DFT results

## Ba2Au4AlGaGe2 in C222
r²SCAN results
average nearest-neighbor distance around Al (CN = 4): 2.594 Å

## InAlGa2P2Bi2 in #38
r²SCAN results
average nearest-neighbor distance around Al (CN = 4): 2.595 Å

## Al3GaN4 in #38
HSE results
average nearest-neighbor distance around Al (CN = 4): 1.890 Å

## InAlGa2As4 in #8
HSE results
average nearest-neighbor distance around Al (CN = 4): 2.479 Å
average nearest-neighbor distance around Ga (CN = 4): 2.473 Å

## Al3InO4 in #38
HSE results
average nearest-neighbor distance around Al (CN = 4): 1.909 Å

## GaAl2In2BAs6 in #8
r²SCAN results
average nearest-neighbor distance around Al (CN = 4): 2.450 Å
average nearest-neighbor distance around In (CN = 4): 2.615 Å

## GaAl3InBAs6 in #8
r²SCAN results
average nearest-neighbor distance around Al (CN = 4): 2.454 Å
average nearest-neighbor distance around In (CN = 4): 2.562 Å

## Al4SiO8 in C2/m
r²SCAN results
average nearest-neighbor distance around Al (CN = 4): 1.817 Å